| compound | space group | case | method | energy of formation [eV] |
|---|---|---|---|---|
| Fe3Al2Si3 | P-1 | neutral Fe vacancy, Fe-rich | r2SCAN | 1.78 |
| Co2MnFeS4 | I-4 | neutral S vacancy, S-rich | r2SCAN | 4.17 |
| orthorhombic La2IrSi3 | Fmmm | neutral La-site vacancy (V_La), La-rich | r2SCAN+rVV10 | 5.23 |
| cubic Li3TaO4 (lithium orthotantalate) | I-43m | neutral Ta-site vacancy (V_Ta), Ta-rich | r2SCAN | 14.10 |
| Y5As4Te | Immm | neutral Te vacancy, Te-rich | r2SCAN+rVV10 | 3.78 |
| rhombohedral CoCu7Al6 | R-3m | neutral Cu-site vacancy (V_Cu), Cu-rich | r2SCAN | 0.22 |
| cubic Lu3Al5O12 (LuAG) | Ia-3d | neutral O-site vacancy (V_O), O-rich | HSE06 | 6.59 |
| Ti24Ta2O53 | C2 | neutral O vacancy, O-rich | r2SCAN+U | 1.32 |
| rhombohedral LiPt | R-3m | neutral Li-site vacancy (V_Li), Li-rich | r2SCAN | 1.08 |
| monoclinic ordered LaW0.5Mo0.5N3 | Pc | neutral N-site vacancy (V_N), N-rich | r2SCAN | 1.12 |
| rhombohedral MgVO2 | R-3m | neutral vanadium-site vacancy (v_V), V-rich | r2SCAN+U | 1.12 |
| orthorhombic Mg2Zn16P6Se9 | F222 | neutral Zn-site vacancy (V_Zn), Zn-rich | r2SCAN+rVV10 | 0.96 |